First-principles data

Crystal, Space group, Functional, Formation energy per atom [eV/atom]
monoclinic yttrium aluminum selenide (YAlSe3), P2_1/c, r2SCAN meta-GGA, -1.55
KMgBO3, P213, r2SCANh, -2.65
monoclinic barium neodymium aluminum oxide (Ba2NdAlO5), P2_1, r2SCAN+rVV10, -3.32
orthorhombic hafnium zirconium antimonide (HfZrSb), Pnma, r2SCAN meta-GGA, -0.65
tetragonal Dy2Ni2In intermetallic, P4/mbm, r2SCAN+rVV10, -0.55
CdC6O2N10H8, P21/c, r2SCAN+rVV10, -0.21
monoclinic CdNiP2O7, C2, r2SCAN+U, -2.16
HfZr4N5, P63/mmc, r2SCAN meta-GGA, -1.93
tetragonal gallium bismuth antimonide (Ga2BiSb), I-42d, DFT (PBEsol), -0.03
chalcopyrite MgSnAs2, -, r2SCAN meta-GGA, -0.42
orthorhombic La3SiSb, Cmmm, r2SCAN+rVV10, -0.98
monoclinic Cu2CdGeSe3S, Cm, r2SCAN+rVV10, -0.43
rhombohedral Ni3(O2)4, R-3, r2SCAN meta-GGA, -0.56
La3Ag2Tl, P-3m1, r2SCAN meta-GGA, -0.36
γ-Y2Si2O7, P21/c, r2SCAN meta-GGA, -3.50
tetragonal thorium titanium oxide (ThTiO4), I4_1/amd, r2SCAN meta-GGA, -3.74